Calculated properties

Crystal	Symmetry	Case	Method	Remark	Result
HfWMo2N4	P2/m	-	r²SCAN	-	DOS within ~0.2 eV of E_F 0.424 states/eV per atom
cubic perovskite BaBiO3	-	-	r²SCAN	-	DOS within ~0.2 eV of E_F 0.159 states/eV per atom
L21 MnRh2Ge	-	-	GGA-PBEsol	-	DOS within ~0.2 eV of E_F 0.534 states/eV per atom; mean carrier speed at the Fermi energy 3.719 10⁵ m/s; spin polarization P close to the Fermi level 4.51 %; largest single-site spin moment (m_max) 3.525 μ_B
MgGePBi	R3m	external pressure of 8 GPa	PBE+D3(BJ)	doubtful	DOS within ~0.2 eV of E_F 0.306 states/eV per atom
CoNiGeSi	P21	-1.5% biaxial strain in the (010) plane	r²SCAN	-	DOS within ~0.2 eV of E_F 0.425 states/eV per atom
NbWS2Se2	-	sheet	LDA	-	DOS within ~0.2 eV of E_F 0.543 states/eV per atom
NbRu	P4/mmm	+1.2% shear strain between [110] and [001]	GGA-PBEsol	-	DOS within ~0.2 eV of E_F 1.162 states/eV per atom; mean carrier speed at the Fermi energy 4.634 10⁵ m/s; E_strained − E_unstrained 0.379 meV atom⁻¹; tangential stress 0.647 GPa
InGaSe3	R3c	-	GGA-PBEsol	doubtful	DOS within ~0.2 eV of E_F 0.034 states/eV per atom
Au3CuSn4	P-3m1	-	WC	-	DOS within ~0.2 eV of E_F 0.350 states/eV per atom
HfNbCN	P4/mmm	under biaxial strain of +1.5% in the (001) plane, other dimensions fixed	LDA	-	DOS within ~0.2 eV of E_F 0.357 states/eV per atom; mean carrier speed at the Fermi energy 7.914 10⁵ m/s
LiPbN	P4_2/mmc	-	RPBE	-	DOS within ~0.2 eV of E_F 0.239 states/eV per atom
W4MoN5	P-6m2	-	LDA	-	DOS within ~0.2 eV of E_F 0.515 states/eV per atom
RbSb2	Fd-3m	on the lattice of KSb2	PBEsol+D3(BJ)	doubtful	DOS within ~0.2 eV of E_F 0.898 states/eV per atom
MnCoB4	Pmm2	(001)-plane biaxial strain: +1.2%	GGA-PBEsol	-	DOS within ~0.2 eV of E_F 0.266 states/eV per atom; E_strained − E_unstrained 4.240 meV atom⁻¹; average in-plane stress (tensile positive) 7.425 GPa
RuCoPtSi6	Imm2	-	LDA	-	DOS within ~0.2 eV of E_F 0.244 states/eV per atom
NbSe2	-	sheet, -1.2% biaxial strain in its plane	GFN1-xTB (tight binding)	-	DOS within ~0.2 eV of E_F 1.632 states/eV per atom; E_strained − E_unstrained 1.601 meV atom⁻¹; average in-plane stress (tensile positive) -0.484 N/m